MgZn7S8 (I-42m); DFT-PBEsol; effective mass of electrons: 0.18 m_e